amorphous InGaZnO4 of low density (5.24 g/cm³), O atom (bonded to 1 In and 3 Zn; 3.28 Å from the defect) at interstitial H (charge -1; as a hydroxyl; nearest metals Zn at 2.7 Å, In at 2.8 Å, Ga at 2.8 Å, In at 3.0 Å and Zn at 3.1 Å) / DFT-r2SCAN (remark: not checked against measurements; a learned potential made the glass; metals trap two of the electrons, and in HSE06 such forms are almost never as stable as charge +1; includes a lasting rearrangement of the glass; without the cell's charged background, about 0.2 eV higher per unit of positive charge; with the core hole its sign may differ) / initial-state O 1s binding-energy shift (relative to its element's mean in the defect-free film): 0.00 eV / initial-state O 1s binding-energy shift (relative to the same atom without the defect): 0.04 eV